DFT results

HSE06-D3(BJ)//r2SCAN+rVV10 predicts that the reaction Ta-N-H* + BCl3 → Ta-N-BCl2* + HCl (next cycle's ligand exchange; following N-H* + TaCl5 → N-TaCl4* + HCl and then N-TaCl4* + NH3 → N-TaCl3(NH2)* + HCl and then N-TaCl3(NH2)* + NH3 → N-TaCl2(NH2)2* + HCl and then N-TaCl2(NH2)2* + NH3 → N-TaCl(NH2)3* + HCl and then N-TaCl(NH2)3* + NH3 → N-Ta(NH2)4* + HCl; the grafted Ta is bonded to one NH of the surface) on β-Si3N4(0001) with 6.0 NH2 and 6.0 NH per nm² (1.50 nm² cell) (remark: not checked against measurements) has a reactant adsorption energy (negative if bound) of -2.23 eV, a net energy change from isolated reactants to isolated products of -0.66 eV, an E_rxn at the preferred site among those considered (non-interacting reactants to non-interacting products) of -0.88 eV, an E(adsorbed products before desorption) − E(separated reactants) of -1.92 eV and a desorption energy of the gaseous byproduct of 1.26 eV.
DD-RSH-CAM predicts that a Cr interstitial defect in HfZrO4 (hafnium zirconium oxide) (space group P21) (an ordered alloy) (remark: a lower state may be missing; less sure for a partly filled d or f shell; a charge may not be stable; this method missed its lab check) has a charge-state transition level (0/-) referenced to the VBM of 5.81 eV, a charge-state transition level (0/-) under the CBM of 0.91 eV, a charge-state transition level (-/2-) referenced to the VBM of 5.96 eV and a charge-state transition level (-/2-) under the CBM of 0.76 eV.
ωB97M-V//ωB97X-D3(BJ) gives the vapor-phase conversion of Ga(CH3)3 and BBr3 into Ga(CH3)2Br and BBr2CH3 by exchange of ligands (remark: not checked against measurements) a Δ‡H at 298 K (singlet PES, referenced to separated reactants) of 17.0 kJ/mol.
r2SCAN ΔSCF on HSE06 geometries predicts that an O atom (bonded to 2 Hf at 2.02 to 2.06 Å and 1 In at 2.04 Å; 3.1 Å from the defect's centre; 1.2 Å into the amorphous HfO2 from the interface) at interstitial H (charge +1; 1.0 Å into the amorphous In2O3 from the interface) in a stack of amorphous In2O3 capped with amorphous HfO2 (remark: atoms' shifts narrowly missed their lab check; one small model of the interface) has a XPS binding-energy shift of O 1s from the same atom's defect-free value of 0.39 eV.
RPBE//rev-vdW-DF2 gives the reaction Ti(CH3NCH2)* → Ti* + CH3NCH2* on Si/Ti-terminated C54-TiSi2(131) (axes a < b < c) (remark: no saddle was found on the path) an activation energy along the proposed path, from the adsorbed reactant of 0.78 eV.
r2SCAN+rVV10 predicts that the reaction Ga(CH3)3(g) → Ga(CH3)2* + CH3* (dissociative adsorption; Ga(CH3)2 goes to the N atom and CH3 to the In atom) at two bonded surface atoms (bare In and bare N) on clean GaN(10-10) (1.32 nm² cell) has a new Ga-N bond length in the product of 1.90 Å and a new C-In bond length in the product of 2.16 Å.
rev-vdW-DF2//r2SCAN+rVV10 predicts that the reaction WF6 → WF5* + F* (dissociative adsorption) on Ge(100)-p(2×2) with tilted dimers and no adsorbates (1.28 nm² cell) (remark: not checked against measurements) has an adsorption energy before reaction (negative if bound) of -0.36 eV, a reaction energy relative to the separated reactants of -0.33 eV and an E(product, best site found) − E(separated reactants) of -0.48 eV.
r2SCAN on HSE06 geometries gives a Pt interstitial defect in corundum (Al2O3) (charge -1, spin 1/2, about C1 symmetry, nucleus: Al with 5 O at 1.79 to 2.07 Å, 2.31 Å from the atom with the most spin) (remark: this charge is never the stable one) an e²qQ/h of ²⁷Al of -11.4 MHz and an atomic spin population (Voronoi partitioning) of 0.047 electrons.
r2SCAN predicts that an O atom (bonded to 1 In and 3 Zn; 3.41 Å from the defect) at interstitial H (charge -1; as H on metal; nearest metals Zn at 1.6 Å, Zn at 1.7 Å, In at 2.8 Å, Zn at 2.8 Å and Zn at 3.3 Å) in amorphous In-Zn mixed oxide with a molar In-to-Zn ratio of 1:2 (remark: not checked against measurements; a learned potential made the glass; usually not the lowest form at this charge; without the cell's charged background, about 0.2 eV higher per unit of positive charge; with the core hole its sign may differ) has an initial-state O 1s core-level shift (CLS) from the mean O binding energy in the defect-free film of -0.16 eV and an initial-state O 1s core-level shift (CLS) from the same atom's binding energy in the pristine structure of 0.08 eV.
rev-vdW-DF2 with HSE06 band edges predicts that Rh incorporated on the In sublattice in zinc blende InSb (with the pure elements as reservoirs) (remark: an unsure finite-size correction; not checked against measurements) has a defect formation enthalpy with the Fermi energy at midgap of 1.03 eV and a ground-state defect charge for E_F − E_V = E_g/2 of 0.00 e.
r2SCAN predicts that Rh on Al's site in rhombohedral LaAlO3 (space group R-3c) (remark: this charge state isn't settled) has a distance between Rh and its nearest neighbor O in the -1 charge state of 2.02 Å and a magnitude of the Rh displacement from its lattice site for defect charge -1 of 0.00 Å.
r2SCAN+rVV10 predicts that the band of the symmetric Rh-Si stretch of SiH bonded to three Rh (one mode per cell) at the reacting site before the step SiH3* → SiH2* + H* (earlier: SiH4 dissociates at its bond to H) on bare Rh(111) (1.0 nm² cell) (remark: not checked against measurements; two H had left the Si atom beforehand, which the equation doesn't show) has an I_IR per cell (E ⊥ surface) of 4.1 km/mol.
r2SCAN on r2SCAN+rVV10 geometries predicts that a surface N atom (bonded to 3 Ti, and to Ti of the adsorbate; 0.1 Å above the adsorbate-free surface's top heavy atom) beside the adsorbed product of the step N-H* + Ti(OiPr)4 → N-Ti(OiPr)3* + iPrOH on TiN(111), with a full layer of NH in the places of the next N (coverage 1.08 per nm²) (remark: an idealized termination; the product may have lower forms) has a ground-state q_Bader(N) of -1.56 e.
r2SCAN molecular dynamics predicts that one impact of a neutral 25 eV Kr atom on Si(100)-(2×1), with one Br on each dimer atom (incident along the normal, aimed at a point 0.1 Å from the highest Si atom, on a line that passes 0.77 Å from Br 2.1 Å above the top and 0.10 Å from Si at the top, slab at 0 K, depths below the host's highest atom, negative above it) (remark: one trajectory, not a mean) has a potential energy change ΔV at 592.5 fs along the trajectory of 9.53 eV and a potential energy change ΔV at 634.5 fs along the trajectory of 10.87 eV.
rev-vdW-DF2 gives bond scission in SiBr3* yielding SiBr2* + Br* on Si-terminated HfSi(210) (axes chosen so that b < c < a) (remark: not checked against measurements) a reaction energy E_rxn, non-interacting separate adsorbates of -0.42 eV.
LAK on r2SCAN geometries predicts that an O atom (bonded to 1 Ga and 2 Zn; 1.98 Å from the defect) at interstitial H (charge +1; as a hydroxyl; nearest metals In at 2.6 Å, In at 2.7 Å, In at 2.7 Å, Ga at 2.8 Å and In at 3.0 Å) in amorphous phase of In-Ga-Zn-O with 3:2:1 cation stoichiometry (remark: such values missed their lab check; a learned potential made the glass) has a ¹⁷O QCC (C_Q) of -3.97 MHz.